DFT results

At the r2SCAN+rVV10 level, antipolar orthorhombic (Pbca) Hf0.5Zr0.5O2 with Si on 6.25% of the cation sites (clamped to the polar phase's (111) plane at 0% biaxial strain, in its own lowest orientation, one quasi-random Hf15Zr15Si2O64 cell) shows an average Bader charge of Si of 3.27 e, an average Bader charge of Hf of 2.73 e, an average Bader charge of Zr of 2.69 e and an average Bader charge of O of -1.37 e.
At the r2SCAN+rVV10 level, antipolar orthorhombic (Pbca) ZrO2 doped with 6.25 cat.% Si (epitaxially strained to the (001) plane of the polar phase at +1% biaxial strain, in its own lowest-energy orientation, single Zr30Si2O64 SQS) shows an average Bader charge of Si of 3.27 e, an average Bader charge of Zr of 2.69 e and an average Bader charge of O of -1.36 e.
According to r2SCAN+rVV10, antipolar orthorhombic (Pbca) HfO2 doped with 6.25 cat.% Si (epitaxially strained to the (001) plane of the polar phase at -1% biaxial strain, in its own lowest-energy orientation, single Hf30Si2O64 SQS) has an average Bader charge of Si of 3.27 e, an average Bader charge of Hf of 2.73 e and an average Bader charge of O of -1.38 e.